First-principles data

Within LDA+SOC, Ti6AgGe (P-6m2) (remark: doubtful: the average over energy may be far from the value at the Fermi level itself, and can even change the other way) is found to have an average DOS within approximately ±0.2 eV of the Fermi level of 1.169 states/eV per atom. Within EV93, Cu2NiO2 (P-3m1) is found to have an average DOS within approximately ±0.2 eV of the Fermi level of 0.485 states/eV per atom, a spin polarisation near the Fermi level of 63.85 % and a largest local spin magnetic moment μ_spin of 1.145 μ_B. Within vdW-DF3-opt1, VTiSiC3 (P3m1) (+3.6% shear strain between [11-20] and [1-100]) is found to have an average DOS within approximately ±0.2 eV of the Fermi level of 0.435 states/eV per atom. Within LDA, monoclinic Hg4S2SeTe (Cm, No. 8) is found to have an average DOS within approximately ±0.2 eV of the Fermi level of 0.303 states/eV per atom. Within PBEsol, rhombohedral BaLa2Ru (R3m, No. 160) is found to have an average DOS within approximately ±0.2 eV of the Fermi level of 0.729 states/eV per atom. Within PBEsol+SOC, FeIrRhGe (F-43m) is found to have an average DOS within approximately ±0.2 eV of the Fermi level of 1.288 states/eV per atom, a largest local spin magnetic moment μ_spin of 2.880 μ_B and a largest orbital moment magnitude on any atom of 0.081 μ_B. Within MS-PBEl, La4SiSeS2 (P2/m) (on the lattice of Y4SiSeS2) is found to have an average DOS within approximately ±0.2 eV of the Fermi level of 0.357 states/eV per atom. Within r2SCAN-L, cubic PtIn2 (Fm-3m, No. 225) ((111) biaxial strain, ε = -1.2%) is found to have an average DOS within approximately ±0.2 eV of the Fermi level of 0.387 states/eV per atom, a Fermi velocity averaged over the Fermi surface of 11.16 10⁵ m/s, an energy difference ΔE with respect to the unstrained lattice of 3.319 meV/atom and an average of the two in-plane principal stresses (tension taken as positive) of -1.466 GPa. Within LDA, hexagonal ordered Sn0.5Ge0.5N (P63/mmc, No. 194) is found to have an average DOS within approximately ±0.2 eV of the Fermi level of 0.090 states/eV per atom. Within PBEsol+SOC, trigonal WTiS2Se2 (P3m1, No. 156) is found to have an average DOS within approximately ±0.2 eV of the Fermi level of 0.274 states/eV per atom. Within r2SCAN+rVV10, hexagonal zirconium(III) nitride (P-62m, No. 189) ((0001) biaxial strain, ε = +1.2%) is found to have an average DOS within approximately ±0.2 eV of the Fermi level of 0.658 states/eV per atom. monoclinic CuSbS (C2/m, No. 12) (at p = 3 GPa) was studied in PBEsol, where its average DOS within approximately ±0.2 eV of the Fermi level equals 0.625 states/eV per atom. tetragonal ordered ScMg0.5Zn0.5 (P4/mmm, No. 123) was studied in WC, where its average DOS within approximately ±0.2 eV of the Fermi level equals 1.061 states/eV per atom. Within r2SCAN+SOC, Zr2InN (P63/mmc) (+2% biaxial strain in the (11-20) plane, other dimensions held) is found to have an average DOS within approximately ±0.2 eV of the Fermi level of 0.424 states/eV per atom. rhombohedral ordered GaTe0.5S0.5 (R3m, No. 160) was studied in PBEsol, where its average DOS within approximately ±0.2 eV of the Fermi level equals 0.261 states/eV per atom and its Fermi velocity averaged over the Fermi surface equals 7.071 10⁵ m/s. B19 MoRh (Pmma) was studied in BEEF-vdW, where its average DOS within approximately ±0.2 eV of the Fermi level equals 0.856 states/eV per atom and its Fermi velocity averaged over the Fermi surface equals 4.795 10⁵ m/s. orthorhombic TiW2TaSi4 (Pmm2, No. 25) was studied in PBEsol (remark: doubtful), where its average DOS within approximately ±0.2 eV of the Fermi level equals 0.395 states/eV per atom. Within PBEsol, tetragonal ScSbSe (P4/nmm, No. 129) (+3% uniaxial strain parallel to [001]) is found to have an average DOS within approximately ±0.2 eV of the Fermi level of 0.403 states/eV per atom, an energy difference ΔE with respect to the unstrained lattice of 6.775 meV/atom and a σ (uniaxial, tension positive) of 2.947 GPa. Heusler TiPd2Sn (Fm-3m, No. 225) was studied in r2SCAN-L, where its average DOS within approximately ±0.2 eV of the Fermi level equals 0.622 states/eV per atom and its Fermi velocity averaged over the Fermi surface equals 3.421 10⁵ m/s. Within WC, tetragonal Hf5BN4 (I4/m, No. 87) (at p = 6 GPa) is found to have an average DOS within approximately ±0.2 eV of the Fermi level of 0.251 states/eV per atom. Within HISS, tetragonal BaScAl (P4/nmm, No. 129) (using the BaScSn cell parameters) is found to have an average DOS within approximately ±0.2 eV of the Fermi level of 0.193 states/eV per atom. Within r2SCAN, MgRhZn (Imma) (on the lattice of MgAgZn) is found to have an average DOS within approximately ±0.2 eV of the Fermi level of 0.769 states/eV per atom, a free-carrier plasma energy averaged over all directions of 4.741 eV and a ρ × λ (directional average) of 11.59 10⁻¹⁶ Ω m². Within r2SCAN, hexagonal NbCu2Al (P63/mmc, No. 194) is found to have an average DOS within approximately ±0.2 eV of the Fermi level of 0.294 states/eV per atom. tetragonal In4BiSb3 (I4mm, No. 107) (at p = 1 GPa) was studied in sX-LDA, where its average DOS within approximately ±0.2 eV of the Fermi level equals 0.240 states/eV per atom. Within rev-vdW-DF2, trigonal HfTi2S3Se3 (P3m1, No. 156) is found to have an average DOS within approximately ±0.2 eV of the Fermi level of 0.206 states/eV per atom. hexagonal YNbN2 (P63/mmc, No. 194) was studied in PBEsol, where its average DOS within approximately ±0.2 eV of the Fermi level equals 0.021 states/eV per atom. tetragonal CaNiPb (P4/nmm, No. 129) was studied in PBEsol, where its average DOS within approximately ±0.2 eV of the Fermi level equals 0.776 states/eV per atom. Within MN15-L, cubic Ba3MgO (Pm-3m, No. 221) is found to have an average DOS within approximately ±0.2 eV of the Fermi level of 1.171 states/eV per atom. orthorhombic AuZn4 (Immm, No. 71) (using the AuAg4 cell parameters) was studied in r2SCAN+SOC, where its average DOS within approximately ±0.2 eV of the Fermi level equals 0.322 states/eV per atom. orthorhombic ordered Nb0.25Ta0.75 (Immm, No. 71) (at p = 8 GPa) was studied in HSE06, where its average DOS within approximately ±0.2 eV of the Fermi level equals 1.006 states/eV per atom and its Fermi velocity averaged over the Fermi surface equals 5.239 10⁵ m/s. tetragonal Sr2LaNi (P4mm, No. 99) was studied in HISS, where its average DOS within approximately ±0.2 eV of the Fermi level equals 0.822 states/eV per atom and its Fermi velocity averaged over the Fermi surface equals 3.084 10⁵ m/s. tetragonal Sn2GeSiAs4 (I-42m, No. 121) was studied in PBEsol (remark: doubtful: it relaxed to a cell whose proportions differ from the given one's by over 8%), where its average DOS within approximately ±0.2 eV of the Fermi level equals 0.364 states/eV per atom, its single-crystal elastic constant C11 equals 107.7 GPa, its single-crystal elastic constant C12 equals 66.79 GPa, its single-crystal elastic constant C13 equals 34.51 GPa, its single-crystal elastic constant C33 equals 28.75 GPa and its single-crystal elastic constant C44 equals 15.28 GPa.